First-principles data

Cl/Si(001)-(2×1), Cl-covered everywhere but the reaction site, reaction SiCl2(g) → SiCl2* (addition to dangling bonds; the Si atom bridges the two sites) at the two atoms of one dimer (bare Si and bare Si), 2.36 nm² cell
functional: HSE06-D3(BJ)//r2SCAN+rVV10
remark: not checked against measurements; one of the step's bonds has already formed
pre-reaction adsorption energy, negative when bound: -1.79 eV

α-cristobalite SiO2(101) with 4.9 single silanols per nm², etch step (*O)3SiBr + HF(g) → (*O)3SiF + HBr(g) (HF replacing Br), 1.63 nm² cell
functional: r2SCAN+rVV10
remark: not checked against measurements
initial-state adsorption energy E_ad (negative for binding): -0.55 eV
relative energy of the separated products (separated reactants = 0): -0.59 eV
reaction energy from separated reactants to adsorbed products: -0.90 eV
desorption energy of the gas-phase product: 0.31 eV